Calculated properties

formula, space group, method, result
"HfS₂(0001) [P3̄m1] on top of InSe(0001) [P6₃/mmc], lattice match 2", -, r²SCAN+rVV10 with HSE06 band edges, valence offset (film less substrate) -0.978 eV; conduction offset (film less substrate) -0.253 eV
TiTa₃V₃Cr₅, Pm, r2SCAN, formation energy -0.05 eV/atom